TiLa2MgO6 (No. 12) (-1.2% uniaxial strain along [001]) was studied in CHGNet 0.3.0+D3(BJ) (machine-learned potential), where its energy difference ΔE with respect to the unstrained lattice equals 1.109 meV atom⁻¹ and its σ_uniaxial (tensile > 0) equals -2.438 GPa.

Within r²SCAN, MoNb2O8 (No. 1) (+0.8% biaxial strain in the (001) plane) is found to have an energy difference ΔE with respect to the unstrained lattice of 1.116 meV atom⁻¹ and a mean in-plane stress (negative in compression) of 1.554 GPa.